Computed values

fluorinated anatase TiO2(101), with 10.3 F per nm², reaction Ti* + F* + HCl(g) → TiCl* + HF(g) at a top Ti atom (originally bonded to 4 O and 2 F), 1.16 nm² cell by HSE06-D3(BJ)//r²SCAN+rVV10 (remark: not checked against measurements) -> reaction energy of ligand uptake 0.09 eV
ZrO2 (Pca2₁) doped with Sn at 12.5% of the cation sublattice, stress-free, one quasi-random Zr28Sn4O64 cell, lowest unconstrained path found for polarization reversal in 32 formula units by r²SCAN+rVV10 (remark: not checked against measurements; the saddle is unconfirmed) -> energy barrier for polarization reversal 26.9 meV per formula unit